BaSe2S in Cc was studied in r²SCAN+rVV10, where its volume equals 33 A^3/atom. Within r2SCAN, V15Au in Pmmm is found to have a Fermi-level density of states g(E_F) in the presence of SOC of 1.08 per eV per atom. Within r2SCAN, GdOs2Si2 in I4/mmm is found to have a magnitude of m_s(Gd) with SOC of 7.07 μ_B and a net μ_spin (SOC) of 7.19 μB per formula unit. Zr4Ni2H9 in P-1 was studied in r2SCAN, where its real part of the dielectric function at 633 nm equals 2.1 and its absorptive part ε_2 of the complex permittivity for 633 nm light equals 17. TiMnCoGa in Pmmm was studied in r2SCAN, where its Ti-site V_zz equals -1.09 ×10²¹ V/m², its η of the EFG at Ti equals 0.07, its absolute value of eQV_zz/h at the titanium nucleus equals 6.50 MHz, its maximum titanium nuclear quadrupole resonance (NQR) frequency equals 1.39 MHz, its Mn-site V_zz equals 2.55 ×10²¹ V/m² and its η of the EFG at Mn equals 0.59. Within r²SCAN+rVV10, BaAgAuSiTe4 in C2 is found to have an energy separation between the two highest valence bands of 1.10 eV. Within r2SCAN, MgZr3Mn2 in P4/mmm is found to have a bare plasma frequency ω_pl of 4.15 eV, an rms Fermi velocity ⟨v_F²⟩^(1/2) of 4.39 ×10⁵ m/s, a bulk resistivity × electron mean free path of 13.1 ×10⁻¹⁶ Ω m², a minimum plasma energy ħω_p of 3.47 eV, a maximum Drude plasma frequency of 4.45 eV and an electrical resistivity times electron mean free path (ρ·λ) for transport along the best axis of 11.4 ×10⁻¹⁶ Ω m². Cs3Sn4Br12 in Im-3m was studied in r²SCAN+rVV10, where its unscreened Drude plasma frequency ħω_p equals 2.18 eV, its lowest plasmon frequency equals 0.98 eV, its threshold photon energy ħω_ib for interband absorption equals 2.14 eV, its width Δ(ħω) of the transparency band above the plasmon equals 1.16 eV, its solar absorptance α_s (opaque) equals 78 % and its daylight transmittance of a 10 nm film equals 75 %. ZrCuSiAs in P4/nmm was studied in r2SCAN, where its 4s-projected electron count per As site in the occupied bands equals 1.6, its DOS-weighted average of E − E_F over occupied As 4s states equals -12.21 eV, its 4p-projected electron count per As site in the occupied bands equals 3.9 and its DOS-weighted average of E − E_F over occupied As 4p states equals -4.24 eV. Co2Ni8Pt in C2/m was studied in r2SCAN, where its volume equals 11 A^3/atom. ScSb3Te6 in R-3m was studied in GW (G0W0 from r²SCAN), where its calculated direct gap E_g^dir equals 1.25 eV, its quasiparticle weight at the valence band maximum equals 0.75, its quasi-particle pole strength at the conduction band bottom equals 0.73, its calculated fundamental gap including spin–orbit effects equals 1.07 eV and its calculated E_g^dir (with SOC) equals 1.14 eV. Ti3Fe in Immm was studied in r2SCAN, where its formation energy from the elements equals -0.1 eV atom⁻¹. Within r2SCAN, AgAuNb2S4 in P-3m1 is found to have an interband contribution to ε_2 at 0.5 eV of 0.00, an interband contribution to ε_2 at 0.75 eV of 1.7, an interband contribution to ε_2 at 1 eV of 8.8, an interband contribution to ε_2 at 1.25 eV of 10, an interband contribution to ε_2 at 1.5 eV of 10 and an interband contribution to ε_2 at 2 eV of 13. Within r2SCAN, Y4C2O in Imma (remark: metallic, and in good metals electrons carry most of the heat) is found to have a Pugh's ratio B/G of 1.50, a longitudinal sound velocity of 6.11 km/s, a transverse sound velocity of 3.63 km/s, a mean sound velocity v_m of 4.02 km/s, a Debye temperature θ_D of 454 K and a κ_L,min of 1.1 W/m-K. andalusite (Al2SiO5) was studied in r²SCAN+SOC, where its energy separation of the spin-split valence bands equals 0.00 meV, its spin-splitting coefficient α_VB equals 0.00 eV Å, its conduction-band spin splitting equals 0.00 meV and its spin-splitting coefficient α for conduction electrons equals 0.00 eV Å. La3Ti2O7 in Fmmm was studied in r²SCAN+U, where its volume equals 13 A^3/atom. Within r²SCAN+rVV10, (NH4)3KCu2Cl8·4H2O in P-4 is found to have a calculated VBM–CBM gap of 1.6 eV. Within r2SCAN, CaLa5In3 in P-62m is found to have a formation energy from the elements of -0.5 eV atom⁻¹. Sr3Ag3Zn2 in Cmcm was studied in r2SCAN, where its volume-normalised absorption cross-section of a small spherical particle in water over 400–700 nm equals 31 μm²/μm³ and its volume-normalised absorption cross-section of a small spherical particle in water over 700–1350 nm equals 5.0 μm²/μm³. Within r2SCAN, HoCu2In in Fm-3m is found to have a 5d-projected electron count per Ho site in the occupied bands of 2.6, a DOS-weighted average of E − E_F over occupied Ho 5d states of -2.39 eV, a 3d-projected electron count per Cu site in the occupied bands of 9.7, a DOS-weighted average of E − E_F over occupied Cu 3d states of -3.08 eV, a 5s-projected electron count per In site in the occupied bands of 1.1 and a DOS-weighted average of E − E_F over occupied In 5s states of -6.18 eV. Ca5Mg4In4 in I4/m was studied in r2SCAN, where its average Bader charge of Ca equals 1.26 e, its average Bader charge of Mg equals 1.10 e and its average Bader charge of In equals -2.68 e. Zn5MnO4(BO3)2 in Pmc21 was studied in r²SCAN+U, where its formation energy from the elements equals -2.0 eV atom⁻¹. Ca2Zn7Al in P-4m2 was studied in r2SCAN, where its bulk elastic modulus equals 64 GPa. CdUO4 in Cmmm was studied in r2SCAN, where its average Bader charge of Cd equals 1.41 e, its average Bader charge of U equals 3.00 e and its average Bader charge of O equals -1.10 e. Within r2SCAN, YTiTaIr2 in I-4m2 is found to have a R(450 nm) of 40 %, a R(550 nm) of 43 %, a R(633 nm) of 48 % and a R(650 nm) of 49 %. Re3B in Cmcm was studied in r2SCAN, where its average Bader volume per Re atom equals 14.0 Å³ and its average Bader volume per B atom equals 7.4 Å³. Within r2SCAN, TlAlP2O7 in P21/c is found to have a volume of 13 A^3/atom. Within r2SCAN, YbCr2Si2 in I4/mmm is found to have a calculated VBM–CBM gap of 0.0 eV. SrSnTa2O7 in I-4m2 was studied in r2SCAN, where its formation energy relative to the convex hull equals 126 meV atom⁻¹, its energy of cohesion equals 6.54 eV atom⁻¹, its ρ equals 6.91 g cm⁻³ and its E_form (SOC) equals -2.820 eV atom⁻¹. Within r2SCAN, Ca10Sb4O3 in I4/mmm is found to have a first-neighbor distance r(Ca–O) of 2.33 Å and a first-neighbor distance r(Ca–Sb) of 3.17 Å. Within r2SCAN, NiPd4Al5 in P4/mmm is found to have a perceptual lightness L* of 69, an a* of 27, a CIELAB b* (+ yellow, − blue) of 11 and a C*_ab of 29. Within r2SCAN, Sr2PtCu3Sn4 in P-4m2 is found to have a 5p-projected electron count per Sn site in the occupied bands of 3.2 and a DOS-weighted average of E − E_F over occupied Sn 5p states of -2.82 eV.